DD-PBE0 on HSE06 geometries gives substitutional Au paired with substitutional Te in silicon (0 charge state, S = 1/2, symmetry close to Cs) a sum of Au atomic spin populations of 0.18 electrons, a sum of Si atomic spin populations of 0.81 electrons and a sum of Te atomic spin populations of 0.01 electrons.
HSE06 gives Au on Ga's site in beta-Ga2O3 (C2/m) (charge +1, spin 1/2, on the Ga site with 6 O at a mean 2.00 Å, about C1 symmetry) a sum of Au atomic spin populations of 0.39 electrons, a sum of Ga atomic spin populations of 0.00 electrons and a sum of O atomic spin populations of 0.61 electrons.